Calculated properties

crystal, space group, system, functional, remark, result
Sc6WO12, R-3, interstitial O, r²SCAN with HSE06 band edges, -, (2+/+) level relative to the valence band maximum 0.53 eV; (2+/+) level's depth below the conduction band minimum 4.12 eV; (+/0) level relative to the valence band maximum 1.12 eV; donor ionization energy (+/0) 3.53 eV; (0/2-) level relative to the valence band maximum 1.98 eV; (0/2-) level's depth below the conduction band minimum 2.68 eV
lapieite (CuNiSbS₃), -, "point defect Sᵢ, in the growth that favours it most", r²SCAN with HSE06 band edges, further charges may be stable, defect formation energy at the valence band maximum (q = 0) 2.10 eV; defect formation energy at the valence band maximum (q = -1) 3.88 eV; defect formation energy at the valence band maximum (q = -2) 4.93 eV
Ba3Sr4O7, Immm, "(001) surface, ending in half a plane of BaO over SrO, from the bulk band edges", DFT-HSE06, -, EA -0.11 eV
palladium nitrate, No. 14, point defect Va_Pd, DFT-HSE06, -, acceptor ionization energy (0/-) 0.39 eV; (0/-) level's depth below the conduction band minimum 3.15 eV; (-/2-) level relative to the valence band maximum 1.90 eV; (-/2-) level's depth below the conduction band minimum 1.64 eV